At the level of a mean-field microkinetic model on rev-vdW-DF2 (worse than guessing on published processes), the Ru(DMPD)(EtCp)/N2H4 thermal ALD process for Ru on Ru(10-11) (doses: 10 Pa for 2 s then 100 Pa for 10 s, with 5 s purges, dmpd: 2,4-dimethylpentadienyl) (remark: this model missed its lab check; the model has no sink for the precursor's carbon, so any that stays limits growth; rests on which adsorbates are assumed to crowd each other; the precursor may go on decomposing, so the real window may end far lower; the film may be impure) shows an ALD window lower temperature limit, 50–400 °C scan of 350 °C.
According to a mean-field microkinetic model on rev-vdW-DF2 (worse than guessing on published processes), thermal ALD of Ni2Si on Ni-terminated δ-Ni2Si(100) (axes b < a < c) from Ni(dmap)2, then SiHCl3, then H2 (doses: 10 Pa for 2 s then 100 Pa for 10 s then 100 Pa for 10 s, with 5 s purges, dmap: 1-dimethylamino-2-propoxide) (remark: this model missed its lab check; growth from the precursor alone may be false; the model has no sink for the precursor's carbon, so any that stays limits growth; some by-products' volatility is assumed; rests on which adsorbates are assumed to crowd each other; the precursor may go on decomposing, so the real window may end far lower; the film may be impure; the window has gaps; a dose's limit may be the assumed depth at some temperatures) has an ALD window lower temperature limit, 50–400 °C scan of 100 °C.
According to a mean-field microkinetic model on r2SCAN+rVV10//rev-vdW-DF2 (worse than guessing on published processes), thermal atomic layer deposition of Pt on Pt(111) from Pt(CH2CHCH2)2 and HCOOH, with Pt(CH2CHCH2)2 dosed first (doses: 10 Pa for 2 s then 100 Pa for 10 s, with 5 s purges) (remark: this model missed its lab check; the precursor already loosens a ligand as it lands; the model has no sink for the precursor's carbon, so any that stays limits growth; near this end, growth that counts as self-limited may still rise with the dose) has an ALD window lower temperature limit, 50–400 °C scan of 400 °C.